Simulation summary

We ran r2SCAN meta-GGA on Zr₂CoCuZn [P2₁/m] and found that its mean Zr Bader volume is 15.2 Å3, its mean Co Bader volume is 16.7 Å3, its mean Cu Bader volume is 18.3 Å3 and its mean Zn Bader volume is 15.8 Å3. When Zr₂Co₃Ga₄ [Fmmm] is calculated with r2SCAN meta-GGA, the mean Zr Bader volume is 14.5 Å3, the mean Co Bader volume is 13.3 Å3 and the mean Ga Bader volume is 16.1 Å3.